Q: What does LDA give for Sn3Si5C4Ge4 (space group P3m1) (5 GPa)?
A: The density of states N(E) averaged over approximately EF ± 0.4 eV is 0.150 states/eV per atom.

Task: estimate the PBEsol result for Cd5ZnO6 (space group Cm) (remark: doubtful).
Answer: density of states N(E) averaged over approximately EF ± 0.4 eV 0.037 states/eV per atom

Q: What does PBE give for SnGe3 (space group I-42d)?
A: The density of states N(E) averaged over approximately EF ± 0.4 eV is 0.060 states/eV per atom and the energy relative to the P-4m2 ordering is -15.54 meV/atom.

Task: estimate the PBE result for Co3NiSi8 (space group I4/mmm) ((001)-plane biaxial strain: -2%).
Answer: density of states N(E) averaged over approximately EF ± 0.4 eV 0.265 states/eV per atom, E_strain 6.976 meV/atom and mean biaxial stress (tension positive) -4.123 GPa